Calculated properties

NbWO4 (Cmmm), -2.4% uniaxial strain along [100] by GGA-PBE -> cell parameter a 6.869 angstrom, unit cell dimension b 7.088 angstrom, c-axis lattice parameter 2.832 angstrom, D_calc 8.206 g/cm^3, mean NN distance 1.996 angstrom, shortest Nb–X distance (X in the first shell) 2.049 angstrom
SnP (tin monophosphide) (P63/mmc), initially wurtzite by r2SCAN meta-GGA -> Fermi-surface average of vF 6.768 10⁵ m/s
FeAs (iron arsenide) (F-43m) by AM05 (remark: doubtful: it includes the strain energy of another functional's geometry) -> heat of formation 0.5 eV per atom [lab value: FeAs (westerveldite, Pnma): formation enthalpy = -43.51 kJ/mol (298.15 K)]
ZnSiO3 (zinc metasilicate) (Imm2), uniaxial [010] strain of -3%, laterally clamped by GGA-PBE -> direction-averaged hole mass mh (harmonic mean) 0.986 m_e, energy difference ΔE with respect to the unstrained lattice 8.545 meV atom⁻¹, σ_uniaxial (tensile > 0) -9.919 GPa
Co6PtNi (P-6m2), +1% uniaxial strain parallel to [11-20] by GGA-PBEsol -> ⟨ε⊥⟩ -0.286 %
SiVP3 (Pnma) by GGA-PBE -> highest spin moment of any atom 1.740 μB
V6BC3 (Amm2) by r2SCAN meta-GGA -> heat of formation -0.6 eV per atom
Au3Fe (C2/m) by SevenNet-0 (machine-learned potential) (remark: doubtful: it relaxed to a cell whose proportions differ from the given one's by over 8%) -> lowest optical phonon frequency at Γ (imaginary shown as negative) 24.59 1/cm